DFT results

formula, space group, case, method, remark, ZPL energy for electron capture by the 0 charge state [eV], structural relaxation energy after a defect of charge 0 captures an electron [eV], mean phonon energy of the q → q − 1 electron-capture transition with q = 0 [meV], configuration-coordinate crossing-point barrier for electron capture by the 0 charge state [eV], vertical emission energy for radiative electron capture by the 0 state [eV], emission FWHM at room temperature for electron capture in charge state 0 [eV]
ZnCu2SiSe2S2, C2, substitutional nitrogen on the selenium site (N_Se), r²SCAN with HSE06 band edges, further charges may be stable, 1.59, 0.15, 51, 3.53, 1.44, 0.24